First-principles data

At the r2SCAN level, MgPt3O6 in Cmmm shows an incompressibility of 212 GPa.